First-principles data

Crystal & Symmetry & Case & Method & Remark & Result \\
\hline
Ti$_2$TaMn & P4/mmm & (110)-oriented surface, 4.2 Å thick & r2SCAN & - & surface energy 2.29 J/m2 \\
Ba$_6$Sr$_2$Pd & Fm$\bar{3}$m & (111)-oriented surface, 14.4 Å thick & HSE06 & doubtful: it includes the strain energy of another functional's geometry & surface energy 0.26 J/m2 \\
Sn$_2$GeSi$_9$ & P3m1 & neutral tin vacancy (next to 3 Ge and 1 Si), 48-atom supercell & HSE06 & - & density of states within about 0.4 eV of the Fermi level 0.145 states/eV per atom \\
PdCuAl2 & Fm-3m & (110) surface, 6.4 Å film & HSE06 & doubtful: it includes the strain energy of another functional's geometry & surface energy 1.22 J/m2 \\